Computed values

Q: What does HSE06-D3(BJ)//r2SCAN+rVV10 give for the reaction O-[C6H11]* + HfCl4 → O-HfCl3* + [C6H11]Cl at a full inhibitor layer of 3-hexyne (bound by hexyne + H* → C6H11*; 2.7 per nm²) on amorphous MoO3 with 4.1 OH/nm² (model of the native oxide on Mo) (slab cell with a surface area of 1.46 nm²) (remark: not checked against measurements; one patch of a glass that a learned potential made; other bonds change too)?
A: The ΔEr for forming the adsorbed products from the non-interacting reactants is -0.67 eV and the overall energy change of reaction from isolated reactants to isolated products is -0.36 eV.